* Li$_2$AlCrO$_4$ in P2/m: r2SCAN+U maximum magnetic moment on an individual atom 2.41 μB, saturation magnetic polarisation J$_s$ 0.00 T, lowest energy among non-FM spin configurations, referenced to FM -38 meV per magnetic atom